Calculated properties

| formula | symmetry | system | theory | remark | result |
|---|---|---|---|---|---|
| elementary step *OH → *H + *O on the Al/Ru-terminated (110) surface of RuAl | - | - | harmonic transition-state theory on r²SCAN+rVV10//rev-vdW-DF2 | the same calculation in rev-vdW-DF2 missed its lab check on barriers; the slab's lower magnetic state isn't used | log10 kf(200 °C) in s⁻¹ 4.5; log10 kf(300 °C) in s⁻¹ 6.0; log10 kf(400 °C) in s⁻¹ 7.0; log10 of the reverse rate coefficient in s⁻¹ per surface site at 300 °C, for unit coverages of the reacting species -1.3 |
| the gas-phase dissociative electron attachment e⁻ + NbCl4(SMe) → NbCl4⁻ + SMe | - | - | CCSD(T)//ωB97X-D3(BJ) | not checked against measurements; a large triples correction | thermodynamic threshold energy at 0 K -0.42 eV |
| CHCHCHCHC* dissociation to CHCHCH* + CHC* on Mo5Si3(110)-Si | - | - | r²SCAN+rVV10//rev-vdW-DF2 | the same calculation in rev-vdW-DF2 missed its lab check | energy barrier for the surface reaction from the adsorbed initial state 1.38 eV |
| the gas-phase ligand exchange Ti(N(CH3)2)2Cl2 + Si2H6 → TiH(N(CH3)2)Cl2 + CH3N(CH3)SiH2SiH3 | - | - | transition-state theory with Eckart tunneling on ωB97M-V//ωB97X-D3(BJ) | not checked against measurements | base-10 logarithm of the high-pressure-limit probability of reaction per collision at 100 °C -14.2; base-10 logarithm of the high-pressure-limit probability of reaction per collision at 200 °C -12.6; base-10 logarithm of the high-pressure-limit probability of reaction per collision at 300 °C -11.5; base-10 logarithm of the high-pressure-limit probability of reaction per collision at 400 °C -10.8 |
| product complex of the gas-phase ligand exchange Cu(iPr-amd) + SiCl4 → CuCl + SiCl3N(C(CH3)(NCH(CH3)2))(CH(CH3)2) | - | singlet; iPr-amd: N,N'-diisopropylacetamidinate | ωB97M-V//ωB97X-D3(BJ) | not checked against measurements | 298 K enthalpy referenced to the isolated reactants -208.0 kJ/mol |
| regular Hf-O bond near the Hf0.5Zr0.5O2(100) (orthorhombic)/SiO2 (amorphous) interface | - | 0.2 Å into the orthorhombic Hf0.5Zr0.5O2 from interface 1, total charge 0, reaction: among the atoms of Hf-O + HF, a step that breaks Zr-O, Hf-O, Hf-O, Hf-O, Si-O and F-H and forms Zr-O, Hf-O, Hf-O, Si-F and O-H | r²SCAN | one path at one site in one model; a more direct path may be much lower; an end point may not be fully relaxed; not checked against measurements | apparent activation energy relative to the separated neutral site and gas-phase HF 1.02 eV |
| polar orthorhombic (Pca21) HfO2 with Tm on 12.5% of the cation sites and compensating vacancies on 3.12% of the O sites | - | stress-free, one quasi-random Hf28Tm4O62 cell, lowest unconstrained path found for polarization reversal in 32 formula units | DFT-LDA | not checked against measurements | polarization switching barrier 30.0 meV per formula unit |
| zinc-blende SZn | - | S antisite on the Zn site (S_Zn), q = +2, point group Cs | PBEsol at r²SCAN's lattice | the structure may be metastable in r2SCAN; the ground state's spin is unsure; the defect has a further local mode, which wasn't calculated | d_min(S–S) at the defect (cell of 64 lattice sites, single k-point) 1.991 Å |
| In-Zn-O in the amorphous phase (In:Zn at. ratio 2:1) | - | O atom (of a hydroxyl; neighbours Zn at 1.96 Å (which has 4 O), Zn at 1.97 Å (4 O), In at 2.46 Å (5 O); H at 0.973 Å; 0.97 Å from the defect) at interstitial H (charge -1; as a hydroxyl; nearest metals Zn at 2.3 Å, Zn at 2.4 Å, Zn at 2.7 Å, In at 2.7 Å and In at 3.0 Å) | HSE06 on r²SCAN geometries | such values missed their lab check; a learned potential made the glass; it may ionize in a larger cell; metals trap two of the electrons, and in HSE06 such forms are almost never as stable as charge +1 | ¹⁷O QCC (C_Q) -6.27 MHz; ηQ 0.26 |
| α-cristobalite SiO2(101) with a single-silanol density of 4.9 nm⁻² | - | band of the O-H stretch of OH bonded to Si (one mode per cell) at the reacting site after the step O-SiMe3* + AlCl3 → O-AlCl2* + SiMe3Cl (earlier: SiMe3(NMe2) binds at O-H and loses NMe2 as HNMe2), simulation cell of 1.6 nm² | rev-vdW-DF2 | the product may have lower forms | average bond length for the stretching mode 0.974 Å |
| CW | No. 187 | WC-type, [0001] tension under a constant hydrostatic tensile stress of 2 GPa, other stress components relaxed, stress and strain relative to the hydrostatic state | GGA-PBEsol | not checked against measurements; in r2SCAN an instability sets in before the peak | theoretical tensile strength, taken at the first true-stress peak 107.7 GPa; critical engineering strain εc at peak tensile stress 27.5 % |
| the aqueous cleavage of the W-O bond of WO2(OH)-OWO2OH (a cluster model of WO3) by HF | - | 2 further explicit waters, etchant at 1 mol/L, a path on which the metal first binds the new group | LC-ωPBE-D3(BJ)/SMD//B3LYP-D4 | this method missed its lab check; a lower path may exist; rough, as its top isn't a saddle; the metal has fewer neighbors than in many solids, so may react far more easily than its film; the metal may hold too few waters; ωB97M-V's barriers on metals are below measured ones; forms with a further bridge, which can be much lower, were left out | Gibbs free energy barrier at 25 °C (largest rise from the reactants or any preceding minimum) 45.7 kJ/mol; log10 of the reaction rate per bond in 1/s from the Eyring equation at 25 °C with 1 M etchant 4.8 |
| Co(CO)(NO)(a) → Co(CO)(a) + NO(a), CoAl(110), Al/Co termination | - | - | harmonic transition-state theory on RPBE//rev-vdW-DF2 | a ligand is bound by another atom than usual; the saddle has no imaginary mode on a rigid slab | log10 kf(200 °C) in s⁻¹ 7.9; log10 kf(300 °C) in s⁻¹ 8.7; log10 kf(400 °C) in s⁻¹ 9.4 |
| hydroxylated (-111) face of monoclinic-phase HfO2 bearing 2.3 terminal and 2.3 bridging OH groups per square nanometer | - | C atom (bonded to 3 H and C; one of 8 alike) of intact adsorbed Ti(OiPr)4, adsorbate coverage of 0.57 per nm² | PBEsol ΔSCF on r²SCAN+rVV10 geometries | not checked against measurements | core-level C 1s binding-energy shift (relative to C bonded to 3 H and C in gaseous Ti(OiPr)4) -0.44 eV |
| adsorbed HCHO on Al-terminated NiAl(100) | - | - | rev-vdW-DF2 | - | d_min(C–Al), adsorbate C to surface Al 2.09 Å; d_min(O–Al), adsorbate O to surface Al 1.87 Å; C-H bond length of the adsorbed species 1.10 Å; C-O bond length of the adsorbed species 1.50 Å |
| InGaZnO4 (space group R3m) with 6.25% Pb substitution on the Zn sublattice (7.7×10²⁰ cm⁻³) | - | gallium and zinc occupying different crystal layers, neutral dopant superlattice, r2SCAN cell parameters of the undoped host, site symmetry m (Cs), SOC excluded | r²SCAN | not checked against measurements; the conduction band edge is ill-defined | ΔEC on doping, lowest sublevel of the split edge -0.773 eV; spectral weight of the lowest sublevel of the split CBM 39 %; shift with doping of the next-to-lowest level of the split conduction band minimum (CBM) 0.391 eV; spectral weight of the first excited sublevel of the split conduction band minimum (CBM) 60 % |
| the aqueous cleavage of the Si-O bond of Si-OH at a corner of the cage Si4O6, whose other corners bear H (a cluster model of SiO2) by HF | - | 3 further explicit waters, etchant at 1 mol/L, associative path | ωB97M-V/C-PCM//B3LYP-D4 | this method missed its lab check; the change with temperature is unreliable | log10 of the reaction rate per bond in 1/s from the Eyring equation at 80 °C with 1 M etchant 3.8 |
| fluorinated α-Al2O3(0001) with 5.1 singly coordinated and 5.1 bridging F per nm² | - | recoil ejection of AlF2 from the surface, E_kick = 14.82 eV away from the surface along its normal, on AlF2 as a whole incl. bridging ligands, single run, 2 Al-O and 2 F-Al anchoring bonds, Al 1.61 Å below the topmost atom, 1.37 nm² cell, 0 K | r²SCAN molecular dynamics | - | Δr_max of the slab atoms as the ejected AlF2 comes clear 0.47 Å |
| unsupported 6-cation-layer (111) slab cleaved from ferroelectric o-ZrO2 (Pca21) | - | polar axis c, with 1 × (OH⁻ added on the positive face and H⁺ added on the negative face), doped with 1 La for Zr and 1 interstitial H per 46 Å² cell, dopants in the outermost cation layer at the polarization's positive face | r²SCAN on r²SCAN+rVV10 geometries | not checked against measurements; sensitive to the arrangement of H | doping-induced change in the vacuum level difference (positive polar surface minus negative polar surface) -0.62 eV |
| Langmuir–Hinshelwood step AlCl(a) + H(a) → Al(a) + HCl(a) on the Al-terminated (10-11) face of Ni2Al3 | - | - | r²SCAN+rVV10//rev-vdW-DF2 | this method puts whole depositions too far uphill | energy change of the surface reaction, each species adsorbed on its own 2.03 eV |
| cristobalite-like GeSe2 | I-42d | Er on Ge's site | HSE | not checked against measurements | most positive stable charge state 1 e; lowest stable net charge -1 e |
| Si–O bond rupture on acid hydrolysis of Si(OH)3-OH with H3O⁺ in aqueous medium | - | 6 extra explicit H2O, [etchant] = 1 M, associative pathway | ωB97M-V/SMD//B3LYP-D4 | this method missed its lab check; probably too high, as the hydronium must stay beside the bond | electronic energy of the pre-reaction complex with respect to the separated reactants -51.9 kJ/mol; ΔEel(separated reactants → TS1, Si–O formation + H transfer) 2.9 kJ/mol; Eel(INT1, adduct) − Eel(separated reactants) -16.5 kJ/mol; second-step (H transfer) transition-state electronic energy relative to the reactants at infinite separation -6.6 kJ/mol; electronic energy of the second intermediate (adduct) relative to the isolated reactants -16.1 kJ/mol; third-step (Si–O bond scission) transition-state electronic energy relative to the reactants at infinite separation -6.9 kJ/mol |
| the reaction ScBr3* → ScBr2* + Br* on Al/Sc-terminated Al3Sc(111) precovered with 3.4 CH3CH(CH2)CH3 per nm² | - | 1.16 nm² cell | rev-vdW-DF2 | the barrier may be too high, as the path starts above the reactants' lowest state; the saddle has no imaginary mode on a rigid slab; the layer rearranges into a higher form than its reference, and a lower one may exist | dTS(Sc-Br), breaking bond 3.80 Å; net adsorbate charge at the transition state from Bader analysis -0.38 e; ΔZPE‡ (forward) -0.01 eV |
| 4H-CSi | - | Ge replacing Si neighboring vanadium replacing Si, 4H polytype, charge +1, on the Si site with 4 C at 1.89 to 1.90 Å and the Si site with 4 C at 1.88 to 1.89 Å, atom: V with 4 C at 1.92 Å, part of the defect | HSE06 ΔSCF on r²SCAN geometries | such values missed their lab check, which had only other elements | V 2p core-level binding-energy shift relative to vanadium (V) on the Si site at charge +1 0.03 eV |
| Si2V | No. 180 | freestanding 2.32-nm-thick (0001)-oriented thin film, 11 atomic layers thick, [10-10] transport direction, T = 300 K | RPBE on rescaled r²SCAN geometries | not checked against measurements | ballistic conductance per width G/W at -0.2 eV relative to the Fermi level 9.56 G₀/nm; ballistic conductance per width G/W at -0.1 eV relative to the Fermi level 8.71 G₀/nm; ballistic conductance per width G/W at +0.1 eV relative to the Fermi level 9.27 G₀/nm; ballistic conductance per width G/W at +0.2 eV relative to the Fermi level 8.12 G₀/nm |
| the reaction Cu(CF2C(O)CHC(CF3)O)* → Cu* + CF2C(O)CHC(CF3)O* on Al/Cu-terminated η2-CuAl(001) (axes b < c < a) | - | - | rev-vdW-DF2 | this method puts whole depositions too far uphill | energy change of the surface reaction, each species adsorbed on its own -0.22 eV |
| single Al adatom at a square-microfacet (A-type) step on the Ni(111) surface | - | - | transition-state theory on r²SCAN+rVV10 with RPBE's prefactor | this method missed its lab check on barriers; the prefactor is assumed, and may be tenfold off | exchange-mediated step-descent rate per path, 25 °C 170000 s⁻¹; exchange-mediated step-descent rate per path, 100 °C 4.9e+06 s⁻¹; exchange-mediated step-descent rate per path, 250 °C 2.2e+08 s⁻¹; exchange-mediated step-descent rate per path, 400 °C 1.8e+09 s⁻¹ |
| an O vacancy holding one H in amorphous SnO2 | - | mean over sites, Fermi level at the conduction band minimum, against ½O2 and ½H2 | HSE | a learned potential made the glass; not checked against measurements | E^f (q = +1) 2.45 eV |
| Ti(CH2)Cl3–H bond-breaking step Ti(CH3)Cl3* → Ti(CH2)Cl3* + H* on Al-terminated Al3Ti(110) with 3.6 CH3CH(CH2)CH3 nm⁻² preadsorbed | - | A = 1.4 nm² | r²SCAN+rVV10//rev-vdW-DF2 | the same calculation in rev-vdW-DF2 missed its lab check on clean surfaces' barriers; a lower path may have been missed | energy barrier for the surface reaction from the adsorbed initial state 1.44 eV; transition-state level on the energy profile, with the gas-phase reactant as zero 0.89 eV |
| Al7BN8 | Cm | Ir on Al's site, an ordered alloy, on the 4b site with 4 N neighbours at a mean 1.90 Å | r²SCAN | - | Bader charge of the Ir atom in charge state -4 -1.28 e |
| V_As+F defect near the interface of a pseudomorphic In0.5Ga0.5As film on InP(001) | - | located in In0.5Ga0.5As, interface 1 at a distance of 0.8 Å | HSE | one site in one model; this method missed its lab check | isotropic hyperfine coupling constant A_iso of the 115In nucleus with the most spin density, charge state +1 1053.2 MHz |
| amorphous SiO2 with one OH group to six Si (modelled as Si36O75H6) | - | reaction Si-OH + H2S → Si-SH + H2O of one molecule with one Si-OH bond, at one 1.62 Å bond picked for a low product, with the attacked Si bonded to 4 O, and the leaving O to 1 H and 1 Si at an angle of 118° to the bond | r²SCAN+rVV10 | the glass is a bond-switching model | calculated Γ-point band gap of the cell before the molecule is introduced 6.28 eV; calculated Eg(Γ) of the cell in the reactant complex 4.86 eV; calculated Γ-point band gap of the cell at the transition state 4.42 eV; calculated Γ-point band gap of the product supercell 4.95 eV |